Computed values

DFT-r2SCAN predicts that GaZn2IrSr in P4/mmm has an ε_2 at 0.5 eV excluding the intraband (Drude) term of 0.65, an ε_2 at 0.75 eV excluding the intraband (Drude) term of 0.70, an ε_2 at 1 eV excluding the intraband (Drude) term of 1.3, an ε_2 at 1.25 eV excluding the intraband (Drude) term of 3.1, an ε_2 at 1.5 eV excluding the intraband (Drude) term of 4.5 and an ε_2 at 2 eV excluding the intraband (Drude) term of 8.3. DFT-r2SCAN predicts that BaNi2Sn in R-3m has an ε_2 at 3 eV excluding the intraband (Drude) term of 6.4 and an ε_2 at 5 eV excluding the intraband (Drude) term of 4.7. DFT-r2SCAN predicts that SrAuScS3 in P21/m has an ε_2 at 3 eV excluding the intraband (Drude) term of 3.5 and an ε_2 at 5 eV excluding the intraband (Drude) term of 8.6. DFT-r2SCAN gives In2Pd4CaSr in P-6m2 an ε_2 at 0.5 eV excluding the intraband (Drude) term of 78, an ε_2 at 0.75 eV excluding the intraband (Drude) term of 19, an ε_2 at 1 eV excluding the intraband (Drude) term of 8.1, an ε_2 at 1.25 eV excluding the intraband (Drude) term of 4.5, an ε_2 at 1.5 eV excluding the intraband (Drude) term of 3.5 and an ε_2 at 2 eV excluding the intraband (Drude) term of 7.4. DFT-r2SCAN predicts that Cu5MgY4 in P4/mmm has an ε_2 at 0.5 eV excluding the intraband (Drude) term of 86, an ε_2 at 0.75 eV excluding the intraband (Drude) term of 45, an ε_2 at 1 eV excluding the intraband (Drude) term of 26, an ε_2 at 1.25 eV excluding the intraband (Drude) term of 18, an ε_2 at 1.5 eV excluding the intraband (Drude) term of 12 and an ε_2 at 2 eV excluding the intraband (Drude) term of 9.5. DFT-r2SCAN gives Al2GaLa2Si in P-6m2 an ε_2 at 0.5 eV excluding the intraband (Drude) term of 3.0, an ε_2 at 0.75 eV excluding the intraband (Drude) term of 6.0, an ε_2 at 1 eV excluding the intraband (Drude) term of 18, an ε_2 at 1.25 eV excluding the intraband (Drude) term of 25, an ε_2 at 1.5 eV excluding the intraband (Drude) term of 26 and an ε_2 at 2 eV excluding the intraband (Drude) term of 17. DFT-r2SCAN gives Zr4NbC4 in I4/m an ε_2 at 0.5 eV excluding the intraband (Drude) term of 46, an ε_2 at 0.75 eV excluding the intraband (Drude) term of 26, an ε_2 at 1 eV excluding the intraband (Drude) term of 23, an ε_2 at 1.25 eV excluding the intraband (Drude) term of 19, an ε_2 at 1.5 eV excluding the intraband (Drude) term of 14 and an ε_2 at 2 eV excluding the intraband (Drude) term of 16. DFT-r2SCAN gives VCo2Ni in P4/mmm an ε_2 at 0.5 eV excluding the intraband (Drude) term of 33, an ε_2 at 0.75 eV excluding the intraband (Drude) term of 48, an ε_2 at 1 eV excluding the intraband (Drude) term of 48, an ε_2 at 1.25 eV excluding the intraband (Drude) term of 55, an ε_2 at 1.5 eV excluding the intraband (Drude) term of 58 and an ε_2 at 2 eV excluding the intraband (Drude) term of 49. r2SCAN+rVV10 gives BiZrHfSb in P-6m2 an ε_2 at 0.5 eV excluding the intraband (Drude) term of 48, an ε_2 at 0.75 eV excluding the intraband (Drude) term of 39, an ε_2 at 1 eV excluding the intraband (Drude) term of 33, an ε_2 at 1.25 eV excluding the intraband (Drude) term of 25, an ε_2 at 1.5 eV excluding the intraband (Drude) term of 25 and an ε_2 at 2 eV excluding the intraband (Drude) term of 15. DFT-r2SCAN predicts that SnAu6La2 in P-3m1 has an ε_2 at 0.5 eV excluding the intraband (Drude) term of 105, an ε_2 at 0.75 eV excluding the intraband (Drude) term of 68, an ε_2 at 1 eV excluding the intraband (Drude) term of 43, an ε_2 at 1.25 eV excluding the intraband (Drude) term of 29, an ε_2 at 1.5 eV excluding the intraband (Drude) term of 22 and an ε_2 at 2 eV excluding the intraband (Drude) term of 18. DFT-r2SCAN predicts that Heusler SnMnRu2 has an ε_2 at 3 eV excluding the intraband (Drude) term of 18 and an ε_2 at 5 eV excluding the intraband (Drude) term of 7.5. r2SCAN+rVV10 predicts that Bi2In2Sr in Cmcm has an ε_2 at 3 eV excluding the intraband (Drude) term of 14 and an ε_2 at 5 eV excluding the intraband (Drude) term of 4.1.